Simulation summary

At the RPBE level, Si substituting for Mo at the coincidence interface of tetragonal MoSi2(110) with Ti(0001) (one antisite atom per 0.71 nm², matched at 4:9 surface cells, rotated by 0.1°, Ti strained by 2.8% and 2.5%) (remark: not checked against measurements; an idealized interface, with no sites tried inside the Ti) shows a solute segregation energy to the energetically preferred site from a substitutional site in bulk MoSi₂ (negative if bound) of -4.37 eV.

At the HSE06 hybrid DFT level, interstitial H next to interstitial O in HfZrO4 in Pc (polar orthorhombic phase, Hf and Zr in alternate (001) planes, charge 0, spin 1/2, about C1 symmetry, nucleus: Zr with 8 O at 2.08 to 2.25 Å, 2.23 Å from the atom with the most spin) (remark: this charge is never the stable one; the isotropic part is numerically unsure by about 3 MHz; the isotropic part lacks core polarization) shows a smallest-magnitude principal value of the ⁹¹Zr hyperfine tensor of 11.5 MHz, an intermediate-magnitude principal value of the ⁹¹Zr hyperfine tensor of 12.9 MHz and a ⁹¹Zr principal hyperfine coupling constant of largest magnitude of 14.7 MHz.